Q: What does rVV10 give for Sn substituting for Sb (next to 6 Te) in Sb4S3SeTe2 (space group Cm) (1 in 12)?
A: The energy of substitution is -0.1 eV.

Q: What does r2SCAN+rVV10 give for Pt incorporated on the Ir sublattice in Ca2IrRh3 (space group R-3m) (1 in 4) (remark: doubtful: it includes the strain energy of another functional's geometry)?
A: The energy of substitution is -1.0 eV.

Q: What does DFT-PBEsol give for Co incorporated on the Zn sublattice in MgRh4ZnGa2 (space group P4/mmm) (1 in 4)?
A: The energy of substitution is 1.5 eV.

Task: estimate the WC result for In substituting for Si in Ta5B2Si (space group Fmmm) (1 in 4) (remark: doubtful: it includes the strain energy of another functional's geometry).
Answer: energy of substitution 3.6 eV

Q: What does PET-OMat-S (machine-learned potential) give for P incorporated on the S sublattice (next to 1 Ag, 1 Ga and 2 Zn) in AgZnGaS3 (space group Cm) (1 in 18)?
A: The energy of substitution is 1.5 eV.

Q: What does rVV10 give for Sb incorporated on the Se sublattice (site 3 of 7) in Ta2W2SSe7 (space group P3m1) (1 in 21)?
A: The energy of substitution is 2.0 eV.

Task: estimate the DFT-PBEsol result for Sb incorporated on the Ti sublattice in D019 Ti3Al (1 in 18).
Answer: energy of substitution -0.2 eV

Q: What does PET-OMat-S (machine-learned potential) give for Na incorporated on the Ta sublattice (3-fold site) in Ta3AlC2 (space group P6_3/mmc) (1 in 24)?
A: The energy of substitution is 2.9 eV.

Q: What does hybrid DFT (HSE06) give for Ta incorporated on the W sublattice in Nb2WTiSi4 (space group Pmm2) (1 in 4) (remark: doubtful: the cell isn't fully relaxed)?
A: The energy of substitution is -0.7 eV.

Task: estimate the DFT (r2SCAN) result for As incorporated on the S sublattice in BaIn2S2Se2 (space group Cccm) (1 in 8).
Answer: energy of substitution 2.3 eV

Q: What does hybrid DFT (HSE06) give for Mg substituting for Zn in LiNbO3-type ZnSnO3 (space group R3c) (1 in 8) (remark: doubtful: it includes the strain energy of another functional's geometry)?
A: The energy of substitution is -2.7 eV.

Q: What does PET-OMat-S (machine-learned potential) give for Si substituting for Ge in Ca2PtGe3 (space group P6/mmm) (1 in 12)?
A: The energy of substitution is -0.1 eV.